Computed values

* orthorhombic V₃O₄F₂ [#31]: r2SCAN+U net spin moment 0.56 μ_B/atom
* tetragonal CeCoSb₂ [#129]: DFT (r2SCAN) net spin moment 0.10 μ_B/atom
* Ce2Pd4In5 [P21/m]: DFT (r2SCAN) net spin moment 0.00 μ_B/atom
* rhombohedral Zr₂Co₃Zn [#166]: DFT (r2SCAN) net spin moment 0.63 μ_B/atom
* Ba5Ga2Bi [I4/mcm]: DFT (r2SCAN) net spin moment 0.28 μ_B/atom
* tetragonal Ti₅Mn₄Cu [#123]: DFT (r2SCAN) net spin moment 0.00 μ_B/atom
* CsTi5Te8 [C2/m]: r2SCAN+rVV10 net spin moment 0.22 μ_B/atom
* orthorhombic MnFeGa [#62]: DFT (r2SCAN) net spin moment 0.00 μ_B/atom
* KCoUTe3 [Cmcm]: r2SCAN+rVV10 net spin moment 0.00 μ_B/atom
* Na2TcF6 [P-3m1]: DFT (r2SCAN) net spin moment 0.00 μ_B/atom
* monoclinic CsBa(CO₃)₂ [#15]: DFT (r2SCAN) net spin moment 0.10 μ_B/atom
* triclinic Na₂CrTi₂Te₆ [#2]: r2SCAN+rVV10 net spin moment 0.36 μ_B/atom
* orthorhombic Mn₄O₃F₅ [#44]: r2SCAN+U net spin moment 0.00 μ_B/atom
* ZrTi3Bi2 [C2/m]: DFT (r2SCAN) net spin moment 0.00 μ_B/atom
* Na2CeInTe4 [P2/m]: r2SCAN+rVV10 net spin moment 0.00 μ_B/atom
* Sr₂ScOsO₆ double perovskite: DFT (r2SCAN) net spin moment 0.00 μ_B/atom